CaCuS3Sr (Cmcm) by HSE06 -> calculated E_gap 0.36 eV
BaGeS2 (Pmc21) by r2SCAN+rVV10 -> calculated E_gap 1.20 eV
NiFeSnO4 (Imma) by HSE06 -> calculated E_gap 1.63 eV
Ti2VIn (P4/mmm) by r²SCAN -> calculated E_gap 0.00 eV